- methylated amorphous SiO2 (a model of SiOCH), with 2.8 Si-CH3 and 1.4 OH per nm², reaction O-H* + Hf(MeCp)2Me2 → O-Hf(MeCp)Me2* + MeCpH (Hf(MeCp)2Me2 = dimethylbis(methylcyclopentadienyl)hafnium), 1.45 nm² cell: optB88-vdW//r2SCAN+rVV10 (remark: r2SCAN+rVV10 missed its lab check on barriers; one patch of a glass that a learned potential made; the slab may have a lower form) reaction barrier from the adsorbed state 1.21 eV, ETS relative to the separated reactants 0.19 eV
- 2×1-reconstructed Si(100) with both atoms of each dimer terminated by one H apiece, reaction Si-H* + SiCl4 → Si-SiCl3* + HCl, A = 1.18 nm² per cell: optB88-vdW//r2SCAN+rVV10 (remark: r2SCAN+rVV10 missed its lab check on barriers; other bonds change too) reaction barrier from the adsorbed state 1.88 eV, ETS relative to the separated reactants 1.46 eV, largest on-path barrier, referenced to a local minimum along the path 2.00 eV
- a-Si3N4 with an areal density of 4.3 per nm² for NH2 and 4.3 per nm² for NH, reaction C6H5S* + H* → PhSH at a full inhibitor layer of benzenethiol (bound by PhSH + NH2* → C6H5S* + NH3; 3.4 per nm²), A = 1.16 nm² per cell: ωB97M-V//r2SCAN+rVV10 (remark: r2SCAN+rVV10 missed its lab check on layers' densities and losses; from a constrained structure, not a true saddle; its edge-sharing tetrahedra may be unusually reactive; one patch of a glass that a learned potential made; the slab has a lower form) reaction barrier 2.97 eV
- bare Cu(111) slab, reaction HfCl4 → HfCl3* + Cl* at a full inhibitor layer of ethanol (bound by EtOH → C2H5O* + ½ H2; 4.7 per nm²), less one molecule per cell,, A = 1.48 nm² per cell: r2SCAN+rVV10 (remark: not checked against measurements; includes a rearrangement of the surface; the inhibitors move aside, over an unknown barrier) reaction barrier from the adsorbed state 0.42 eV
- Si0.5Ge0.5(100)(2×1) with one H per dimer atom, etch step (*Ge)2(*GeH)SiH + Cl2(g) → (*Ge)2SiHCl + *GeHCl (Cl2 breaking the Si-Ge dimer bond), starting geometry around one Si atom: Si-H bond of 1.49 Å, Si-Ge bonds of 2.38, 2.39 and 2.44 Å, in a cell of 1.22 nm²: rev-vdW-DF2//r2SCAN+rVV10 (remark: r2SCAN+rVV10 missed its lab check on barriers; a lower path may exist; one random arrangement of the alloy) energy barrier from the adsorbed state 0.18 eV, transition state energy with respect to the separated reactants -0.06 eV, reverse activation barrier, Ea,rev 2.89 eV, overall activation energy, taken as the largest climb from any state to a later one 0.18 eV
- F-covered monoclinic HfO2(-111), 18.3 F atoms/nm², ligand transfer F* + Ga(NMe2)3 → NMe2* + GaF(NMe2)2, which hands NMe2 to a top Hf atom (originally bonded to 5 F and 3 O), surface area of 1.31 nm² per cell: rev-vdW-DF2//r2SCAN+rVV10 (remark: r2SCAN+rVV10 missed its lab check on barriers; a higher saddle may lie on the way; a lower path may exist; the starting site has a lower form; the surface is metastable, as it has a lower form) energy barrier from the adsorbed state 0.39 eV, transition state energy with respect to the separated reactants -0.47 eV, energy barrier of the back reaction from the adsorbed products 0.64 eV, overall barrier height with desorption, max(Ej − Ei) for state j after state i 1.55 eV
- hydroxylated monoclinic ZrO2(-111) with 4.5 bridging OH/nm², reaction O-H* + O-Hf(NEtMe)3* → (O)2Hf(NEtMe)2* + HNEtMe (later ligand exchange; following O-H* + Hf(NEtMe)4 → O-Hf(NEtMe)3* + HNEtMe; the grafted Hf is bonded to two O of the surface), A = 1.33 nm² per surface cell: rev-vdW-DF2//r2SCAN+rVV10 (remark: r2SCAN+rVV10 missed its lab check on barriers) activation energy Ea 1.03 eV, reverse barrier height with respect to the products in their adsorbed state 0.32 eV
- otherwise hydrogen-covered (0001) face of 4H-SiC with bilayer steps, reaction SiH2(g) → SiH2* (addition to dangling bonds; one Si atom bonds to the bare site) at a bare C atom at a step's edge, neighbouring C capped by H, 2.62 nm² simulation cell: r2SCAN+rVV10 (remark: this method missed its lab check on barriers; no saddle was found) activation energy relative to the initial point of the path 0.00 eV
- Ru(0001), with a full layer of H in fcc hollows, reaction MoCl5 → MoCl4* + Cl*, 1.01 nm² cell: r2SCAN+rVV10 (remark: this method missed its lab check on barriers; crowded by its periodic images; the adsorbed molecule is an ion) reaction barrier from the adsorbed state 0.41 eV
- fluorinated wurtzite ZnO(10-10), with 11.9 F per nm², ligand transfer F* + AlCl3 → Cl* + AlFCl2, which hands Cl to a top Zn atom (originally bonded to 4 F and 1 O), 1.34 nm² cell: HSE06-D3(BJ)//r2SCAN+rVV10 (remark: r2SCAN+rVV10 missed its lab check on barriers; a higher saddle may lie on the way; a lower path may exist; other bonds change too; the surface is metastable, as it has a lower form) Ea (relative to an intermediate) 0.57 eV, transition state energy with respect to the separated reactants -1.98 eV, reverse activation barrier relative to an intermediate 1.51 eV, overall barrier height with desorption, max(Ej − Ei) for state j after state i 2.69 eV
- otherwise H-covered Ge(110), reaction Si2H6(g) → Si2H5* + H* (dissociative adsorption) at two bonded surface atoms (bare Ge and bare Ge), 1.36 nm² cell: RPBE//r2SCAN+rVV10 (remark: r2SCAN+rVV10 missed its lab check on barriers) energy barrier measured from the adsorbed state 0.78 eV, ETS relative to separated reactants 1.02 eV, barrier for the reverse reaction 1.69 eV, overall reaction barrier, maximum energy rise from any state to a subsequent state 1.02 eV
- bare TiN(100), reaction Zr(NMe2)4 → C8H23N4Zr* + H* (by C-H scission, on the surface's metal atoms; Zr(NMe2)4 = tetrakis(dimethylamido)zirconium) at a full inhibitor layer of aniline (bound by aniline → C6H6N* + ½ H2; 4.5 per nm²), 1.78 nm² cell: r2SCAN+rVV10 (remark: not checked against measurements; a higher saddle may lie on the way; an unconfirmed saddle; its electronic state is in doubt) reaction barrier from the adsorbed state 3.03 eV
- clean Ge(001) 2×1, reaction SiH2Cl2(g) → SiHCl2* + H* (dissociative adsorption; SiHCl2 goes to the Sn atom and H to the Ge atom) at neighbouring atoms of two dimers in one row (bare Ge and bare Sn), A = 2.56 nm² per surface cell: r2SCAN+rVV10 (remark: this method missed its lab check on barriers) energy barrier measured from the adsorbed state 0.53 eV, ETS relative to separated reactants 0.15 eV, barrier for the reverse reaction 1.19 eV, overall reaction barrier, maximum energy rise from any state to a subsequent state 0.53 eV